{"compound": "RbCuHfTe₂S", "space_group": "Cmcm", "method": "r2SCAN+rVV10", "energy above the convex hull [meV/atom]": 29, "E_coh [eV atom⁻¹]": 4.36, "density ρ [g/cm^3]": 6.38, "formation energy per atom including spin-orbit coupling [eV atom⁻¹]": -1.067}
{"compound": "Sc₃Ir₂Cu", "space_group": "Cmmm", "method": "DFT (r2SCAN)", "modulus of rigidity (G) [GPa]": 60.5, "elastic modulus (E) [GPa]": 160, "Poisson ratio (ν)": 0.32, "density ρ [g/cm^3]": 9.66, "bulk modulus [GPa]": 146, "universal elastic anisotropy (AU)": 0.46}
{"compound": "Ni2SnSe3", "space_group": "P-3m1", "method": "DFT (r2SCAN)", "formation energy per atom [eV atom⁻¹]": -0.3}
{"compound": "Sc₂W₂C₃", "space_group": "C2/m", "method": "DFT (r2SCAN)", "average atomic basin volume of scandium from Bader analysis [Å^3]": 9.7, "average atomic basin volume of tungsten from Bader analysis [Å^3]": 16.8, "average atomic basin volume of carbon from Bader analysis [Å^3]": 12.5}
{"compound": "Sc₅Se₅S₂", "space_group": "C2/m", "method": "DFT (r2SCAN)", "Sc–S nearest-neighbor distance [angstrom]": 2.57, "Sc–Se nearest-neighbor distance [angstrom]": 2.64}
{"compound": "CaLa₂B₁₀O₁₉ (lanthanum calcium borate)", "space_group": "C2", "method": "DFT (r2SCAN)", "per-atom electron population of the occupied O(2p) states": 4.9, "DOS-weighted average of E − E_VBM over occupied O 2p states [eV]": -2.95}
{"compound": "CaCuAl6", "space_group": "P4/mmm", "method": "DFT (r2SCAN)", "calculated bandgap [eV]": 0.0}
{"compound": "CsEuAg₂Te₄", "space_group": "P4mm", "method": "r2SCAN+rVV10", "electric field gradient (EFG) Vzz at europium nuclei [×10²¹ V/m²]": 2.28, "europium electric field gradient (EFG) asymmetry parameter": 0.00, "absolute value of the nuclear quadrupole coupling constant of europium [MHz]": 49.7, "highest Eu NQR frequency [MHz]": 14.9}
{"compound": "La₆IrSb₂", "space_group": "P6̄2m", "method": "r2SCAN+rVV10", "per-atom electron population of the occupied Sb(5s) states": 1.5, "normalized first moment of the occupied Sb 5s projected density of states about EF [eV]": -9.27, "per-atom electron population of the occupied Sb(5p) states": 3.6, "normalized first moment of the occupied Sb 5p projected density of states about EF [eV]": -2.59}
{"compound": "Pd₅Al₂", "space_group": "Ibam", "method": "DFT (r2SCAN)", "absorptive part of the interband relative permittivity at 0.5 eV": 94, "absorptive part of the interband relative permittivity at 0.75 eV": 46, "absorptive part of the interband relative permittivity at 1 eV": 30, "absorptive part of the interband relative permittivity at 1.25 eV": 23, "absorptive part of the interband relative permittivity at 1.5 eV": 20, "absorptive part of the interband relative permittivity at 2 eV": 15}
{"compound": "HfMnFe", "space_group": "Imma", "method": "DFT (r2SCAN)", "closest Fe–Fe contact distance [angstrom]": 2.46, "Mn–Fe nearest-neighbor distance [angstrom]": 2.49, "Hf–Fe nearest-neighbor distance [angstrom]": 2.89}
{"compound": "BaMg₄Ge₂Si", "space_group": "P4/mmm", "method": "DFT (r2SCAN)", "absolute value of the nuclear quadrupole coupling constant of magnesium [MHz]": 0.872, "highest Mg NQR frequency [MHz]": 0.251, "electric field gradient (EFG) Vzz at germanium nuclei [×10²¹ V/m²]": 12.2, "germanium electric field gradient (EFG) asymmetry parameter": 0.00, "absolute value of the nuclear quadrupole coupling constant of germanium [MHz]": 57.9, "highest Ge NQR frequency [MHz]": 9.65}
{"compound": "AuTa₂S₆", "space_group": "C2/m", "method": "r2SCAN+rVV10", "density of states at the Fermi level with spin-orbit coupling [per eV per atom]": 0.24}
{"compound": "Ti4CrCo3", "space_group": "P4/mmm", "method": "DFT (r2SCAN)", "CIELAB lightness L*": 77, "a* value": 0.00, "b* value": -4, "CIELAB chroma": 4}
{"compound": "SrMg₆Zn₆", "space_group": "Immm", "method": "DFT (r2SCAN)", "Sr 4d PDOS at EF (states/eV/Sr atom)": 0.94, "Zn 3d PDOS at EF (states/eV/Zn atom)": 0.005}
{"compound": "RbP₃O₈", "space_group": "P3̄", "method": "DFT (r2SCAN)", "formation energy per atom [eV atom⁻¹]": -2.3}
{"compound": "CeAg₂CuCl₈", "space_group": "P1̄", "method": "r2SCAN+rVV10", "ΔE to next VB (same spin) [eV]": 0.01}
{"compound": "Cu₂Te₂O₅Cl₂", "space_group": "P4̄", "method": "DFT (r2SCAN)", "electron effective mass for density of states calculations [mₑ]": 15, "effective conduction band density of states (300 K) [cm^-3]": 1.5e+21, "spacing of the two lowest conduction bands in the spin channel of the CBM [eV]": 0.03, "effective mass (holes) [mₑ]": 15, "hole DOS mass mdh [mₑ]": 13, "effective density of states for holes at T = 300 K [cm^-3]": 1.1e+21}
{"compound": "Li2NiF4", "space_group": "Imma", "method": "r2SCAN+U", "b-axis hole effective mass [mₑ]": 10, "hole effective mass along [100] [mₑ]": 46}
{"compound": "LaNi₃Pt₂", "space_group": "Cmmm", "method": "DFT (r2SCAN)", "ε1 at 633 nm": -5.1, "Im(ε) at 633 nm": 26}
{"compound": "PaCuP2", "space_group": "I4/mmm", "method": "DFT (r2SCAN)", "normalized first moment of the occupied P 3p projected density of states about EF [eV]": -4.18}
{"compound": "La₂Ni₄AlSn₃", "space_group": "P4̄m2", "method": "DFT (r2SCAN)", "average atomic basin volume of lanthanum from Bader analysis [Å^3]": 22.1, "average atomic basin volume of nickel from Bader analysis [Å^3]": 18.0, "average atomic basin volume of aluminum from Bader analysis [Å^3]": 12.4, "average atomic basin volume of tin from Bader analysis [Å^3]": 22.8}
{"compound": "K₅Co₂O₆", "space_group": "C2/c", "method": "r2SCAN+U", "energy above the convex hull [meV/atom]": 2, "density ρ [g/cm^3]": 2.85}
{"compound": "ZrRu2RhB", "space_group": "P4/mmm", "method": "DFT (r2SCAN)", "average partial charge on zirconium by Bader partitioning [e]": 1.80, "average partial charge on ruthenium by Bader partitioning [e]": -0.48, "average partial charge on rhodium by Bader partitioning [e]": -0.66, "average partial charge on boron by Bader partitioning [e]": -0.18}
{"compound": "Sn2GeS4", "space_group": "Cm", "system": "119Sn Mössbauer spectrum", "method": "r2SCAN+rVV10", "Sn Mössbauer isomer shift with respect to CaSnO₃ or SnO₂ [mm/s]": 3.51, "QS(Sn) [mm/s]": -1.09, "electric field gradient (EFG) Vzz at tin nuclei [×10²¹ V/m²]": 12.5, "tin electric field gradient (EFG) asymmetry parameter": 0.57}
{"compound": "ZrTiSbP", "space_group": "P3̄m1", "method": "DFT (r2SCAN)", "Zr 4d PDOS at EF (states/eV/Zr atom)": 0.56, "Ti 3d PDOS at EF (states/eV/Ti atom)": 0.52, "Sb 5s PDOS at EF (states/eV/Sb atom)": 0.007, "Sb 5p PDOS at EF (states/eV/Sb atom)": 0.054, "P 3p PDOS at EF (states/eV/P atom)": 0.025}
{"compound": "Sb2O3", "space_group": "P212121", "method": "DFT (r2SCAN)", "Sb–O nearest-neighbor distance [angstrom]": 1.97}
{"compound": "Pd₁₂Ag₆Se", "space_group": "R3̄", "method": "DFT (r2SCAN)", "worst-axis ρ0λ [×10⁻¹⁶ Ω m²]": 24.1}
{"compound": "Ti₈C₃N₂", "space_group": "C2/m", "method": "DFT (r2SCAN)", "volume [Å³ per atom]": 12}
{"compound": "IrO2", "space_group": "P42/mnm", "method": "DFT (r2SCAN)", "spectral position of the reflectivity minimum [nm]": 520, "reflectivity at the dip [%]": 12}
{"compound": "Rb₂CrTe₃O₁₂", "space_group": "R3̄m", "method": "DFT (r2SCAN)", "electric field gradient (EFG) Vzz at rubidium nuclei [×10²¹ V/m²]": 0.59, "rubidium electric field gradient (EFG) asymmetry parameter": 0.36, "absolute value of the nuclear quadrupole coupling constant of rubidium [MHz]": 1.90, "highest Rb NQR frequency [MHz]": 0.971, "electric field gradient (EFG) Vzz at chromium nuclei [×10²¹ V/m²]": -7.16, "chromium electric field gradient (EFG) asymmetry parameter": 0.74}
{"compound": "NaAuS₄O₁₄", "space_group": "P2₁/c", "method": "DFT (r2SCAN)", "energy above the convex hull [meV/atom]": 0.0, "E_coh [eV atom⁻¹]": 4.05, "density ρ [g/cm^3]": 3.22, "formation energy per atom including spin-orbit coupling [eV atom⁻¹]": -1.249}